gaseous B(allyl)Cl2, name: (allyl)dichloroborane | binary-encounter-Bethe (BEB) theory on G0W0 levels//ωB97X-D3(BJ) (remark: not checked against measurements) | total ionisation cross section σ_ion for 12 eV electrons: 0.311 Å² | total ionisation cross section σ_ion for 15 eV electrons: 1.99 Å² | total ionisation cross section σ_ion for 20 eV electrons: 5.76 Å² | total ionisation cross section σ_ion for 30 eV electrons: 11.2 Å² | total ionisation cross section σ_ion for 50 eV electrons: 15.5 Å² | total ionisation cross section σ_ion for 70 eV electrons: 16.3 Å²
P replacing In near the interface of Al2O3 on In-terminated InP(001), 8.6 Å into the InP from interface 2, the lower cation-terminated (001) face of InP against Al2O3, at a site bonded to 4 P | DFT (r2SCAN) (remark: one site in one model; the same calculation in HSE06 missed its lab check) | E_t − E_v (+2/+1), InP: 0.62 eV | E_t − E_v (+1/0), InP: 0.81 eV
a-InGaO (In:Ga = 2:1), In atom (neighbours O at 2.02, 2.03, 2.10 and 2.10 Å; nearest metal Ga at 3.14 Å; 2.27 Å from the defect) at an O vacancy (charge +2; the missing O was bonded to 3 In and 1 Ga; nearest metals In at 2.3 Å, Ga at 2.4 Å, In at 2.5 Å, In at 3.2 Å and Ga at 3.5 Å) | DFT (r2SCAN) (remark: not checked against measurements; a learned potential made the glass; without the cell's charged background, about 0.2 eV higher per unit of positive charge; with the core hole its sign may differ) | In 1s binding energy shift without final-state effects, relative to the In average in the defect-free film: 0.73 eV | initial-state contribution to the In 1s binding energy shift, referenced to the same atom with no defect present: 0.60 eV
substitutional As at the Si site near the interface between SiO2 and the polar faces of 4H-SiC, 2.5 Å into the amorphous SiO2 from interface 2, the C face, (000-1), of 4H-SiC against SiO2, at a site bonded to 1 C + 3 O | DFT (r2SCAN) (remark: one site in one model; the same calculation in HSE06 missed its lab check) | ε(0/-1) − E_VBM, 4H-SiC: 1.88 eV
a-InGaZnO (In:Ga:Zn = 3:1:2), In atom (bonded to 5 O; 2.81 Å from the defect) at interstitial H (charge -1; as a hydroxyl; nearest metals Zn at 2.6 Å, In at 2.8 Å, Ga at 2.8 Å, In at 2.8 Å and Zn at 2.9 Å) | LAK on r²SCAN geometries (remark: such values missed their lab check, which had only other elements; a learned potential made the glass; it may ionize in a larger cell; metals trap two of the electrons, and in HSE06 such forms are almost never as stable as charge +1) | C_Q (e²qQ/h) of ¹¹⁵In: 126 MHz
bare Ru(0001), band of the C-H stretch of CH3 bonded to N (the higher in wavenumber of 2 such; 2 modes per cell) at the reacting site before the step NMe2* → NMe* + CH3* (earlier: NMe2 is adsorbed alone), 1.0 nm² cell | r²SCAN+rVV10 (remark: not checked against measurements) | surface-normal component of the infrared intensity per cell: 52 km/mol
amorphous SiO2 with 4.1 OH per nm², band of the O-H stretch of weakly hydrogen-bonded OH bonded to Si (one mode per cell) at the reacting site before the step O-H* + (O)2Hf(C5H5)(NMe2)* → (O)3Hf(C5H5)* + HNMe2 (earlier: HfCp(NMe2)3 binds at O-H and loses NMe2 as HNMe2, then the grafted group loses NMe2 as HNMe2 to another O-H), 1.5 nm² cell | rev-vdW-DF2 (remark: such values missed their lab check in r2SCAN+rVV10; one small patch, and a learned potential made the glass) | ω_harm: 3626 1/cm
tungsten on the silicon site near the SiO2/Si3N4 interface, layer: amorphous SiO2, distance from interface 2: 1.2 Å, bonded atoms: 1 N + 3 O | TASK (remark: one site in one model; a metastable level in HSE06; includes a wider rearrangement of the stack; not converged with the cell's size; the same calculation in HSE06 missed its lab check) | (-1/-2) charge transition level above the VBM of amorphous Si3N4: 3.05 eV
HCO adsorbed on Mo(110) precovered with 2.9 (CH3)3CN per nm², 1.75 nm² cell | optB88-vdW//rev-vdW-DF2 (remark: the same calculation in rev-vdW-DF2 missed its lab check on clean surfaces; the clean surface's cell may differ in width) | E_ads − E_ads(clean surface), positive if weaker: 0.34 eV
a bilayer of GaSe-type In2SeTe (Te-In-In-Se from the bottom) on GaSe-type In2SeTe (Se-In-In-Te from the bottom) sliding from AbbA BccB to AbbA CaaC stacking, sites lettered from the bottom, anions in capitals | DFT-LDA (remark: not checked against measurements) | 2D elastic tensor component C11 of one layer: 52.5 N/m | 2D elastic tensor component C12 of one layer: 14.0 N/m
a-GaZnO (Ga:Zn = 2:1), O atom (of a hydroxyl; neighbours Ga at 1.84 Å (which has 4 O), Ga at 1.92 Å (5 O); H at 0.993 Å; 0.99 Å from the defect) at interstitial H (charge +1; as a hydroxyl; nearest metals Ga at 2.3 Å, Ga at 2.4 Å, Ga at 2.6 Å, Ga at 3.3 Å and Ga at 3.3 Å) | r²SCAN ΔSCF (remark: a learned potential made the glass; without the cell's charged background, about 0.2 eV higher per unit of positive charge) | O 1s core-level shift (CLS) from the mean O binding energy in the pristine film: 1.22 eV
β-Si3N4, aluminum–oxygen complex (Al_Si–O_N), N site surrounded by 3 Si atoms averaging 1.73 Å away, m_tot(q = -1) = 1 μB, m_tot(q = -2) = 0 μB | hybrid DFT (HSE06) (remark: one charge is never the lowest (negative U); the pair isn't bound at some charges) | ΔQ (-1/-2): 2.13 amu^½ Å | maximum atomic displacement between charge states -1 and -2: 0.37 Å